| Formula | System | Method | Remark | Mean energy of the lowest minority-spin Nb d level in the conduction band (above the valence band edge) [eV] | Bottom of the lowest minority-spin Nb d level in the conduction band (above the valence band edge) [eV] | Top of the lowest minority-spin Nb d level in the conduction band (above the valence band edge) [eV] | Filling of the lowest minority-spin Nb d level in the conduction band [%] | Share on Nb of the lowest minority-spin Nb d level in the conduction band [%] |
|---|---|---|---|---|---|---|---|---|
| α-Ga₂O₃ (R-3c) doped with Nb on 3.12% of the Ga sites (1.3×10²¹ cm⁻³) | periodic array of neutral dopants, at the undoped r2SCAN lattice, no spin-orbit coupling | TASK on r²SCAN geometries | not checked against measurements | 6.76 | 6.69 | 6.83 | 0.0 | 71 |